DFT results

Task: estimate the SevenNet-0 (machine-learned potential) result for Al4NiTi (I2_12_12_1).
Answer: highest Γ-point phonon frequency of the simulation cell 366.3 1/cm and E − E(F222 ordering) -74.89 meV atom⁻¹

Q: What does GLLB-SC give for Ca2ScAgS4 (P2/m) (-1.2% uniaxial strain along [100]) (remark: doubtful)?
A: The electron band mass is 0.65 m₀.